1. tetragonal (P42/nmc) Hf0.5Zr0.5O2 with Si on 6.25% of the cation sites and uncompensated vacancies on 3.12% of the O sites, stress-free, one quasi-random Hf15Zr15Si2O62 cell: r²SCAN+rVV10 (remark: this method missed its lab check; the tetragonal cell is distorted, and is tetragonal only on average) mean static permittivity (at fixed strain) 33.5, lowest principal static permittivity (at fixed strain) 19.0, middle principal static permittivity (at fixed strain) 34.8, highest principal static permittivity (at fixed strain) 46.8
2. Si3Ge (P-4m2) with a substitutional B concentration of 7.5×10²⁰/cm³ (6.25% of Ge lattice sites), ordered alloy, periodic array of neutral dopants, at the undoped r2SCAN lattice, no spin-orbit coupling: TASK on r²SCAN geometries (remark: the same calculation in HSE06 missed its lab check) computed change in the band gap (undoped host with as many holes in jellium) 0.017 eV, optical effective mass (undoped host with as many holes in jellium) 0.316 m_e, unscreened plasma energy (undoped host with as many holes in jellium) 1.81 eV
3. two-atom system of uncharged Se and Te in free space, lowest electronic state found, relative to the separate atoms: scalar-relativistic PBE0 (remark: not checked against measurements) interaction energy (0.3 Å apart) 10452.5 eV, interaction energy (0.35 Å apart) 7103.6 eV, interaction energy (0.4 Å apart) 4991.8 eV, interaction energy (0.45 Å apart) 3513.6 eV, interaction energy (0.5 Å apart) 2549.1 eV, interaction energy (0.6 Å apart) 1448.3 eV
4. a-InGaZnO4 model prepared by cooling at 270 K/ps, In atom (bonded to 6 O; 3.53 Å from the defect) at an O vacancy holding two H (charge 0; as two H on metals; the missing O was bonded to 2 In, 1 Ga and 1 Zn; nearest metals Ga at 1.8 Å, In at 2.2 Å, In at 2.3 Å, Zn at 2.3 Å and In at 3.6 Å): LAK on r²SCAN geometries (remark: such values missed their lab check, which had only other elements; a learned potential made the glass) quadrupole coupling C_Q of ¹¹⁵In -220 MHz